Ni(111) slab with an adatom, reaction Ni(HCOO)* → Ni(HCOO)(g) at the added Ni atom (originally bonded to 3 Ni), lateral cell area of 1.30 nm² by RPBE//r2SCAN+rVV10 (remark: not checked against measurements) => E_des(etch product) 2.53 eV
HfZrO4 (Pc), (W_Hf + Mg_Hf) complex, polar orthorhombic phase, Hf and Zr in alternate (001) planes, charge +1, spin 1/2, about C1 symmetry, nucleus: Mg with 6 O at 2.03 to 2.38 Å, part of the defect, 2.1 Å from the atom with the most spin by r2SCAN on HSE06 geometries (remark: the isotropic part lacks core polarization) => ²⁵Mg isotropic hyperfine coupling constant 2.82 MHz, axial component b of the ²⁵Mg hyperfine tensor (A_∥ = A_iso + 2b) -0.20 MHz
Zr-site Sn in amorphous Ru50Zr50, mean value over the sites sampled by RPBE on r2SCAN geometries (remark: not checked against measurements; a learned potential made the glass; only 1 site gave a value; sites were chosen for an easy hop of the host's atom) => dopant–vacancy pair binding energy, adjacent Zr vacancy, positive if attractive 0.19 eV, migration barrier into a neighboring Zr vacancy 0.29 eV
bare monoclinic HfO2(-111), surface O atom (bonded to 3 Hf, and to Zr of the adsorbate; 0.5 Å below the adsorbate-free surface's top heavy atom; one of 2 alike) beside the adsorbed product of the step Zr(NMe2)4 → Zr(NMe2)3* + NMe2*, coverage 0.76 per nm² by HSE06 ΔSCF on r2SCAN+rVV10 geometries (remark: its lab check passed, but had no case like this; the product may have lower forms) => E_B(O 1s) (adsorbate-free surface E_vac = 0, calibrated to one experimental line) 535.48 eV, ΔE_B(O 1s) relative to the substrate line 0.00 eV
polar orthorhombic (Pca21) Hf0.5Zr0.5O2 with Ti on 12.5% of the cation sites, (001)-oriented film at 0% epitaxial strain, biaxial, one Hf14Zr14Ti4O64 special quasirandom structure, uniform switching through the t-phase by r2SCAN+rVV10 (remark: not checked against measurements; the tetragonal structure is distorted) => energy barrier to polarisation reversal, ΔE_b 52.4 meV per formula unit, energy of the switched state referenced to the as-built state, dopants staying on the same sites 3.6 meV per formula unit, c-axis spontaneous polarization, half the polarization change on switching 53.3 μC/cm2
TMI on a clean Ag(111) surface, 0.87 intact molecules per nm² by vdW-DF2 (remark: the same calculation in r2SCAN+rVV10 missed its lab check) => energy of adsorption, negative when adsorption is favorable -0.51 eV
GaN (space group P63mc) doped with 2.7×10²¹ cm⁻³ Pb (6.25% of the Ga sublattice), periodically repeated neutral dopants, lattice constants fixed at the undoped r2SCAN values, no SOC by LAK on r2SCAN geometries (remark: not checked against measurements; its carriers are neither clearly free nor bound) => mean energy of the minority-spin Pb s level in the conduction band (above the valence band edge) 3.38 eV, bottom of the minority-spin Pb s level in the conduction band (above the valence band edge) 3.11 eV, top of the minority-spin Pb s level in the conduction band (above the valence band edge) 3.65 eV, filling of the minority-spin Pb s level in the conduction band 0.0 %, share on Pb of the minority-spin Pb s level in the conduction band 32 %
CH3CHOH on CH2CHCH2/Mo(110) at a precoverage of 2.7 CH2CHCH2/nm², simulation cell of 1.12 nm² in the surface plane by rev-vdW-DF2 (remark: this method missed its lab check on clean surfaces) => E_form (ref. CH4(g), H2O(g), H2(g)) 1.40 eV, change in adsorption energy relative to the clean surface (positive = weaker binding) 0.42 eV